Simulation summary

At the r2SCAN meta-GGA level, a (001)-oriented surface of AuNpN (P4/nmm, #129) shows an E_surf of 0.94 J/m².